[PBEsol] IrPt2PdSi4 [Pm], +1% biaxial strain in the (010) plane: N(E) within ~0.2 eV of EF = 0.228 states/eV per atom, E_strain = 2.244 meV per atom, average of the two in-plane principal stresses (tension taken as positive) = 2.212 GPa
[LDA] Co₃Mo₂Al [P4/mmm, no. 123]: N(E) within ~0.2 eV of EF = 0.516 states/eV per atom
[LDA] ZrTiGe [P-62m], at 15 GPa: N(E) within ~0.2 eV of EF = 0.677 states/eV per atom
[LDA] Heusler MnPd₂In, +3% isotropic strain within the (001) plane: N(E) within ~0.2 eV of EF = 0.549 states/eV per atom, average Fermi velocity = 5.483 10⁵ m/s, degree of spin polarisation around EF = -32.47 %, largest atomic spin magnetic moment = 3.589 Bohr magnetons, magnetocrystalline anisotropy energy (MAE, easy axis positive) = 0.085 meV per atom, Ku = 0.904 MJ/m³; vs experiment: unstrained MnPd2In (cubic, Fm-3m): ordered moment = 4.3 μB (for Mn, 4.2 K)